[HSE06] interfacial N dangling bond backed by three Ga, with F added, in Al₂O₃/Al₀.₂₅Ga₀.₇₅N(0001), at a depth of 1.2 Å in Al₀.₂₅Ga₀.₇₅N, measured from interface 2 between its N face (0001̄) and Al₂O₃ (remark: one site in one model; the site was built around H, so may be tight; a lower structure may be missing; not checked against measurements): energy gained by binding F, relative to interstitial F 5.1 Å into Al₀.₂₅Ga₀.₇₅N, for EF at the Al₀.₂₅Ga₀.₇₅N valence-band edge = 3.87 eV